First-principles data

## Fe2Co2Ni (No. 107), (100) slab, slab thickness = 4.9 Å
PBEsol+DMFT results
max. long-lived d moment (PM state): 2.514 Bohr magnetons
largest instantaneous d-shell magnetic moment: 2.755 Bohr magnetons

## CeMnNi4 (No. 216), La(Ce), 1/4 substitution
GGA-PBEsol results
ΔE_sub: 0.63 eV

## FeCoPt2 (Cm), (010) surface, 8.0 Å film
r²SCAN results
remark: doubtful: it includes the strain energy of another functional's geometry
surface energy: 2.12 J/m²

## t-LaVO4, Cd(V), 1/6 substitution
r²SCAN results
remark: doubtful
net μ_spin per cell: 2.999 Bohr magnetons
max. atomic spin moment ms: 0.548 Bohr magnetons

## Ba2BiNbO6 (I4/m), Zr substituting for Nb, 1 in 4
r²SCAN results
ΔE_sub: -0.20 eV

## AgBi2Se3Cl (P21/m), (010) surface, 4.1 Å film
GGA-PBEsol results
valence band maximum below the vacuum level: 5.41 eV

## Ti4GaGe7 (No. 5)
DFT-LDA results
average DOS within approximately ±0.4 eV of the Fermi level: 0.301 states/eV per atom

## La3Cu (No. 44), (100) slab, slab thickness = 3.6 Å
r²SCAN results
WF: 2.83 eV

## Pd2Bi (Cmc21), (110) surface, 10.1 Å film
HSE results
WF: 4.32 eV

## L12 MnNi3 (No. 221)
GGA-PBEsol results
average DOS within approximately ±0.4 eV of the Fermi level: 1.143 states/eV per atom
spin polarisation in the vicinity of the Fermi level: 17.28 %
max. atomic spin moment ms: 3.038 Bohr magnetons
measured: ordered moment 3.18 μB (for Mn, ordered alloy, average Mn moment)

## YHg3 (No. 194), Au(Hg), 1/18 substitution
r²SCAN results
average DOS within approximately ±0.4 eV of the Fermi level: 0.497 states/eV per atom

## WC-type NbN (P-6m2), Cd substituting for Nb, 1 in 18
OFR2 results
average DOS within approximately ±0.4 eV of the Fermi level: 0.221 states/eV per atom

## Mg4Zn3 (No. 176), (0001) slab, slab thickness = 6.9 Å
r²SCAN results
WF: 3.90 eV

## ordered Hf0.25Zr0.75P (No. 156), V(Zr)^0 (site 3 of 3), 32-atom supercell
GGA-PBEsol results
average DOS within approximately ±0.4 eV of the Fermi level: 0.352 states/eV per atom

## Y6Ge2SnSe3 (No. 2), P(Ge), 1/6 substitution
r²SCAN results
average DOS within approximately ±0.4 eV of the Fermi level: 0.189 states/eV per atom

## Mg2NbIr (F-43m), (110) surface, 9.0 Å film
HSE results
theoretical electronic band gap: 0.00 eV